Q: What does DFT (PBEsol) give for trigonal La2Y3LuO9 in No. 156 ((10-10)-plane biaxial strain: +1.6%, cell clamped out of plane)?
A: The theoretical lowest direct bandgap is 3.866 eV.